{"compound": "free-standing ZrO2 slab (parent phase: antipolar orthorhombic Pbca, orientation: (201), cation layers: 8)", "system": "indexed with a = 10.1 Å, b = 5.3 Å, c = 5.1 Å, coverage of 6 H2O per 75 Å² on each surface", "method": "one-shot HSE06 on r2SCAN+rVV10 orbitals and geometries", "remark": "the same calculation in r2SCAN+rVV10 missed its lab check", "γ_surf (mean of both faces, relative to the crystal and free H2O at 0 K) [J m⁻²]": -0.05, "average adsorption energy E_ads per H2O molecule, referenced to the clean slab (negative if favourable) [eV]": -1.176}
{"compound": "vacuum-separated HfO2 (111) slab containing 5 cation planes and constructed from the nonpolar orthorhombic structure (space group Pbcn)", "system": "orientation referred to a 4.9 Å × 5.7 Å × 5.2 Å cell, in-plane strain εxx = εyy = +3%, uncovered faces", "method": "one-shot HSE06 on r2SCAN+rVV10 orbitals and geometries", "remark": "not checked against measurements; it may have no barrier to the lower form; only metastable", "γ_surf (mean of both faces, relative to the equally strained crystal) [J m⁻²]": 1.33, "ΔE vs. unstrained bulk m-phase (P21/c) [meV per cation]": 553.9}
{"compound": "a free-standing (001) film of 8 cation layers cut from tetragonal (P42/nmc) Hf0.5Zr0.5O2", "system": "indexed on a 3.6 × 3.6 × 5.2 Å cell, Hf and Zr in alternate planes, with 2 × (O replaced by 2 F) on each face per 26 Å² cell", "method": "HSE06 on r2SCAN+rVV10 geometries", "remark": "not checked against measurements; it may have no barrier to the lower form; only metastable", "γ_surf (mean of both faces, relative to the crystal and free HF and H2O at 0 K) [J m⁻²]": -0.82, "energy above the monoclinic bulk (space group P21/c), with HF and H2O referenced to the free molecules at 0 K [meV per cation]": -38.9, "energy of the exchange reaction between the bare film and HF, evolving H2O, per O replaced by 2 F (negative if exothermic) [eV]": -1.693, "abs. face-to-face vacuum-level offset [eV]": 0.04, "change in ionization potential relative to the bare film (from the bulk VBM, averaged over both surfaces) [eV]": 0.59}